Calculated properties

* tetragonal Sc4IrZn3 [P4/mmm]: DFT (r2SCAN) resistivity–mean free path product along the worst axis 14.0 ×10⁻¹⁶ Ω m², degree of spin polarization of the current 11 %
* tetragonal SrPtZnGa2 [I-4m2]: DFT (r2SCAN) resistivity–mean free path product along the worst axis 13.9 ×10⁻¹⁶ Ω m²